Calculated properties

| Compound | Symmetry | System | Functional | Remark | Result |
|---|---|---|---|---|---|
| magnesium tantalate (MgTa2O6) | P42/mnm | Zr-for-Ta substitution, sublattice concentration 1/8 | r²SCAN+D3(BJ)-ATM | doubtful: it includes the strain energy of another functional's geometry | substitution energy E_sub 1.26 eV |
| Sc6Sn2O | P-3m1 | - | r²SCAN+D3(BJ)-ATM | - | calculated band-gap energy 0.00 eV |
| Ni2Si3 | P63/mmc | neutral vacant Ni site, 40-atom simulation cell, Si-rich chemical potentials | rMS-RPBEl | doubtful: it includes the strain energy of another functional's geometry | formation energy E_f 1.29 eV |
| In3AlGa2N5As | Cm | - | BLYP | doubtful: it includes the strain energy of another functional's geometry | ΔEf -0.14 eV atom⁻¹ |